First-principles data

With HSE06 + spin-orbit coupling, we obtain for holes in SrLuCuS3 (Cmcm) a Seebeck coefficient at 600 K (doping 1e+18 per cm³) of 648 μV/K, a Seebeck coefficient at 600 K (doping 1e+19 per cm³) of 450 μV/K, a Seebeck coefficient at 600 K (doping 1e+20 per cm³) of 260 μV/K and a Seebeck coefficient at 600 K (doping 1e+21 per cm³) of 108 μV/K. With HSE06 + spin-orbit coupling, we obtain for p-type conduction in NaCl3 (No. 62) (remark: The holes are so heavy that they may hop rather than move in bands, which the calculation assumes) a Seebeck coefficient at 600 K (doping 1e+18 per cm³) of 854 μV/K, a Seebeck coefficient at 600 K (doping 1e+19 per cm³) of 656 μV/K, a Seebeck coefficient at 600 K (doping 1e+20 per cm³) of 458 μV/K and a Seebeck coefficient at 600 K (doping 1e+21 per cm³) of 264 μV/K.